First-principles data

Q: What does HSE06 on r2SCAN geometries give for an In atom (bonded to 6 O; 3.48 Å from the defect) at interstitial H (charge -1; as a hydroxyl; nearest metals Ga at 2.6 Å, Ga at 2.6 Å, Ga at 2.8 Å, Ga at 3.4 Å and Zn at 3.4 Å) in a-InGaZnO (In:Ga:Zn = 2:3:1) (remark: such values missed their lab check, which had only other elements; a learned potential made the glass; it may ionize in a larger cell; metals trap two of the electrons, and in HSE06 such forms are almost never as stable as charge +1)?
A: The ¹¹⁵In NQCC (C_Q) is 217 MHz.